Calculated properties

[r2SCAN] In-Ga-Zn oxide (amorphous, 1:1:2 metal atomic ratio), O atom (bonded to 1 In, 1 Ga and 2 Zn; to 1 In, 1 Ga and 1 Zn without the defect; 2.96 Å from the defect) at an O vacancy holding two H (charge +2; as one H on metal and a hydroxyl; the missing O was bonded to 1 Ga and 2 Zn; nearest metals Ga at 1.9 Å, Zn at 2.0 Å, Zn at 2.5 Å, Ga at 3.3 Å and Zn at 3.4 Å) (remark: such values missed their lab check; a learned potential made the glass): oxygen-17 quadrupolar coupling C_Q = 4.09 MHz, EFG tensor asymmetry = 0.43
[r2SCAN] ZrC (111) [No. 225], 16.3 Å slab, with a stepped cut in a cell of 6.66 × 6.66 Å at 60°, for the outermost C atom (remark: may depend on the slab's thickness; r2SCAN probably overstates the clean faces' magnetism; the clean faces are a reconstruction, which may need heat to form): q_Bader = -0.92 e
[DD-PBE0 on HSE06 geometries] rutile GeO2, Ir(Ge), charge +1, spin 1, about D2h symmetry, nucleus: O with 2 Ge at 1.89 to 1.95 Å and 1 Ir at 1.93 Å, 1.93 Å from the atom with the most spin, mean of 4 alike: a_iso(¹⁷O) = -6.78 MHz, anisotropic ¹⁷O hyperfine coupling constant b (A∥ = a + 2b) = -11.6 MHz, ¹⁷O CQ = 5.99 MHz, ∫(ρ↑ − ρ↓) dV over the atom's Voronoi cell = 0.128 electrons
[r2SCAN+rVV10//rev-vdW-DF2] CH3OH* dissociation into CH3* + OH* on the silicon-terminated (210) surface of HfSi (b < c < a setting) (remark: the same calculation in rev-vdW-DF2 missed its lab check): activation energy from the adsorbed reactant = 1.34 eV, ETS relative to the gas-phase reactant = 0.06 eV